DFT results

| crystal | space group | functional | result |
|---|---|---|---|
| CdCl2·2H2O | C2/m | r2SCAN+rVV10 | mean atoms-in-molecules (AIM) charge on Cd 1.32 e; mean atoms-in-molecules (AIM) charge on O -1.23 e; mean atoms-in-molecules (AIM) charge on H 0.62 e; mean atoms-in-molecules (AIM) charge on Cl -0.67 e |
| Au2Ta4CN | P-3m1 | DFT (r2SCAN) | mean atoms-in-molecules (AIM) charge on Ta 1.57 e; mean atoms-in-molecules (AIM) charge on Au -1.13 e; mean atoms-in-molecules (AIM) charge on C -2.08 e; mean atoms-in-molecules (AIM) charge on N -1.92 e |
| C16H12CoN8 | P-1 | r2SCAN+rVV10 | mean atoms-in-molecules (AIM) charge on Co 1.40 e; mean atoms-in-molecules (AIM) charge on C 0.47 e; mean atoms-in-molecules (AIM) charge on N -1.39 e; mean atoms-in-molecules (AIM) charge on H 0.18 e |
| barium tetragermanate (BaGe4O9) | P321 | DFT (r2SCAN) | mean atoms-in-molecules (AIM) charge on Ba 1.71 e; mean atoms-in-molecules (AIM) charge on Ge 2.51 e; mean atoms-in-molecules (AIM) charge on O -1.31 e |
| Mo5W2V | I4/mmm | DFT (r2SCAN) | mean atoms-in-molecules (AIM) charge on V 0.81 e; mean atoms-in-molecules (AIM) charge on W -0.21 e; mean atoms-in-molecules (AIM) charge on Mo -0.08 e |
| Fe2ZrLaGe2C | Cm | DFT (r2SCAN) | mean atoms-in-molecules (AIM) charge on La 1.45 e; mean atoms-in-molecules (AIM) charge on Zr 1.70 e; mean atoms-in-molecules (AIM) charge on Fe 0.29 e; mean atoms-in-molecules (AIM) charge on Ge -1.02 e; mean atoms-in-molecules (AIM) charge on C -1.68 e |
| CaIrZn2 | Cmcm | DFT (r2SCAN) | mean atoms-in-molecules (AIM) charge on Ca 1.39 e; mean atoms-in-molecules (AIM) charge on Ir -1.46 e; mean atoms-in-molecules (AIM) charge on Zn 0.04 e |
| GaAu2BaSi | P4/nmm | DFT (r2SCAN) | mean atoms-in-molecules (AIM) charge on Ba 1.29 e; mean atoms-in-molecules (AIM) charge on Au -0.95 e; mean atoms-in-molecules (AIM) charge on Ga 0.32 e; mean atoms-in-molecules (AIM) charge on Si 0.30 e |
| SnK2HBr5 | Cmc21 | r2SCAN+rVV10 | mean atoms-in-molecules (AIM) charge on K 0.85 e; mean atoms-in-molecules (AIM) charge on Sn 1.19 e; mean atoms-in-molecules (AIM) charge on H 0.22 e; mean atoms-in-molecules (AIM) charge on Br -0.62 e |
| Ag2PdSc8 | C2/m | DFT (r2SCAN) | mean atoms-in-molecules (AIM) charge on Sc 1.20 e; mean atoms-in-molecules (AIM) charge on Pd -3.48 e; mean atoms-in-molecules (AIM) charge on Ag -3.06 e |
| Au5Cu2 | C2/c | DFT (r2SCAN) | mean atoms-in-molecules (AIM) charge on Cu 0.41 e; mean atoms-in-molecules (AIM) charge on Au -0.16 e |
| Ga8FeSc2 | P4/mmm | DFT (r2SCAN) | mean atoms-in-molecules (AIM) charge on Sc 1.41 e; mean atoms-in-molecules (AIM) charge on Fe -0.27 e; mean atoms-in-molecules (AIM) charge on Ga -0.32 e |
| Sc3N2 | R-3m | DFT (r2SCAN) | mean atoms-in-molecules (AIM) charge on Sc 1.40 e; mean atoms-in-molecules (AIM) charge on N -1.99 e |
| Y5Co2Te2 | Cmcm | r2SCAN+rVV10 | mean atoms-in-molecules (AIM) charge on Y 1.32 e; mean atoms-in-molecules (AIM) charge on Co -1.69 e; mean atoms-in-molecules (AIM) charge on Te -1.61 e |
| Bi2Nb3Se6 | P63/mcm | r2SCAN+rVV10 | mean atoms-in-molecules (AIM) charge on Bi 0.44 e; mean atoms-in-molecules (AIM) charge on Nb 1.40 e; mean atoms-in-molecules (AIM) charge on Se -0.85 e |
| SnInYCl6 | P312 | r2SCAN+rVV10 | mean atoms-in-molecules (AIM) charge on Y 2.17 e; mean atoms-in-molecules (AIM) charge on In 0.85 e; mean atoms-in-molecules (AIM) charge on Sn 1.36 e; mean atoms-in-molecules (AIM) charge on Cl -0.73 e |